Simulation summary

the RPA on formation and cohesion (on r2SCAN's orbitals) predicts that Ga3FeTc2 (P4/mmm) has an E_coh (RPA) of 4.46 eV atom⁻¹ and a formation energy E_f at the RPA level of -0.088 eV atom⁻¹.
hybrid DFT (HSE06) gives Sm2BaTe4 (Pnma) (remark: 4f levels left out) a calculated band-gap energy of 1.34 eV.